am-InGaZnO₄, O atom (bonded to 1 In, 1 Ga and 2 Zn; 2.68 Å from the defect) at interstitial H (charge +1; as a hydroxyl; nearest metals Zn at 2.3 Å, In at 2.5 Å, Zn at 2.6 Å, Ga at 2.6 Å and Zn at 2.8 Å) by HSE06 on r2SCAN geometries (remark: such values missed their lab check; a learned potential made the glass) → ¹⁷O NMR quadrupolar coupling parameter C_Q 1.27 MHz